## O-modified Ge(100) (0.8 O atoms/nm² added to the clean p(2×2) buckled-dimer surface), recoil ejection of O from the surface, outward normal impulse on an outermost oxygen atom bound to the surface via 2 germanium neighbors, recoil energy 7.036 eV, one trajectory in a 1.28 nm² simulation cell at 0 K
r²SCAN molecular dynamics results
normal translational energy E_n of O at time 82.37 fs: 0.48 eV